{"formula": "zinc-blende GaSb", "sg": "F-43m", "case": "interstitial N", "xc": "r2SCAN+rVV10 with HSE06 band edges + a polaron self-interaction correction", "remark": "an unsure finite-size correction; a lower state may be missing; spin-orbit coupling matters here, and is left out; may be too deep", "(0/−) CTL above the VBM [eV]": 0.35, "(0/−) CTL below the CBM [eV]": 0.53}